First-principles data

heavily doped InSb (F-43m) with 3.12% substitution of In by Si ([Si] = 4.5×10²⁰ cm⁻³), ordered neutral dopants, r2SCAN+rVV10 lattice parameters of the pristine host, spin-orbit coupling neglected
functional: HSE06 on r2SCAN geometries
remark: not checked against measurements; the Fermi level is uncertain; the sampled k-points may miss some valleys
Fermi level position above the CBM: 1.049 eV

rutile SnO2, substitutional Pt on the Sn site (Pt_Sn), most favourable atomic arrangement for each defect charge
functional: HSE06
remark: the supercell may bias an open shell's anisotropy; not checked against measurements
variation in defect formation energy with Fermi level at the top of the valence band, charge state +1, isotropic volume change of -1.5%: -96 meV
variation in defect formation energy with Fermi level at the top of the valence band, charge state +1, isotropic volume change of +1.5%: 91 meV
formation energy at -2% (001) biaxial strain relative to the unstrained crystal, charge state +1, Fermi level at the valence band maximum: -236 meV
formation energy at +2% (001) biaxial strain relative to the unstrained crystal, charge state +1, Fermi level at the valence band maximum: 200 meV
strain-induced shift in formation energy for charge state q = +1 with E_F at the valence band maximum, uniaxial stress along [100], ε = -1%: -26 meV
strain-induced shift in formation energy for charge state q = +1 with E_F at the valence band maximum, uniaxial stress along [100], ε = +1%: 20 meV